DFT results

compound	space group	system	method	remark	result
GeClF	P213	(210) surface	r2SCAN	-	surface energy 0.04 J/m2
B4 Os4 Sr1 Th1	F222, no. 22	-	r2SCAN	-	volume 15.2 Å³/atom
LiMg2GeO3N	Pmn21	-	a calculation of effective masses (r2SCAN on HSE06's structure, without spin-orbit coupling)	-	density-of-states mass of the electrons 0.37 mₑ; density-of-states mass of the holes 13.23 mₑ; mean hole mass 7.60 mₑ; electrons' least distance to the next band, among the states near their edge 2.95 eV; electron mass in the lightest direction 0.37 mₑ; electron mass in the heaviest direction 0.38 mₑ
MgZn2O3	P3m1	temperature: 300	Boltzmann equation in r2SCAN	-	mean lattice thermal conductivity in r2SCAN at 300 K 36.8 W/(m K); lattice thermal conductivity in its worst direction at 300 K by the Boltzmann equation in r2SCAN 29.40 W/(m K); ratio of the best direction's lattice thermal conductivity to the worst's at 300 K by the Boltzmann equation in r2SCAN 1.38; mean width of the phonons, as a share of their frequency, at 300 K by the Boltzmann equation in r2SCAN 0.82 %; share of the lattice thermal conductivity that is tunnelling between modes at 300 K by the Boltzmann equation in r2SCAN 0.74 %
B2 C2 Mg1	Cmce, no. 64	temperature: 300	Boltzmann equation in r2SCAN	-	mean lattice thermal conductivity in r2SCAN at 300 K 25.2 W/(m K); lattice thermal conductivity in its worst direction at 300 K by the Boltzmann equation in r2SCAN 10.74 W/(m K); ratio of the best direction's lattice thermal conductivity to the worst's at 300 K by the Boltzmann equation in r2SCAN 3.25; mean width of the phonons, as a share of their frequency, at 300 K by the Boltzmann equation in r2SCAN 0.75 %; share of the lattice thermal conductivity that is tunnelling between modes at 300 K by the Boltzmann equation in r2SCAN 7.29 %
O9 Sc1 V3	C2/c, no. 15	(111) facet	r2SCAN+rVV10	perhaps lowered by a distortion	surface energy 0.67 J/m2
NaInPb2	P4/mmm	(100) surface	r2SCAN	-	surface energy 0.37 J/m2
YZrTe2	R-3m	-	r2SCAN	-	calculated band gap 0.00 eV